Simulation summary

Within r2SCAN meta-GGA, orthorhombic ZnSiN2 (Pna21) is found to have a dominant Raman peak position (shifts > 50 cm⁻¹) of 648 cm⁻¹, a Raman scattering efficiency of the strongest peak above 50 cm⁻¹ of 8.1 10⁻⁹ per cm and steradian, a total Raman scattering efficiency above 50 cm⁻¹ (excluding LO modes) of 43.7 10⁻⁹ per cm and steradian, a strongest-peak-to-total Raman area ratio A_peak/A_total of 19 % and an ω_max(Γ) without LO-TO splitting of 946 cm⁻¹. bytízite (Cu3SbSe3) was studied in r2SCAN+D3, where its dominant Raman peak position (shifts > 50 cm⁻¹) equals 212 cm⁻¹, its Raman scattering efficiency of the strongest peak above 50 cm⁻¹ equals 34172.7 10⁻⁹ per cm and steradian, its total Raman scattering efficiency above 50 cm⁻¹ (excluding LO modes) equals 91136.6 10⁻⁹ per cm and steradian, its strongest-peak-to-total Raman area ratio A_peak/A_total equals 37 % and its ω_max(Γ) without LO-TO splitting equals 230 cm⁻¹.